Simulation summary

Task: estimate the LDA against the same mixture relaxed again result for damiaoite (In$_{2}$Pt) (compare: mixture).
Answer: energy in LDA above the mixture of its competing phases -28 meV per atom

Task: estimate the LDA against the same mixture relaxed again result for Ge$_{2}$La$_{3}$Si$_{2}$ in C2/m, no. 12 (compare: mixture).
Answer: energy in LDA above the mixture of its competing phases -6 meV per atom

Task: estimate the LDA against the same mixture relaxed again result for NTi$_{3}$Zn in Cmcm, no. 63 (compare: mixture).
Answer: energy in LDA above the mixture of its competing phases -29 meV per atom

Task: estimate the LDA against the same mixture relaxed again result for CNiY in P4$_{2}$/mmc, no. 131 (compare: mixture).
Answer: energy in LDA above the mixture of its competing phases -8 meV per atom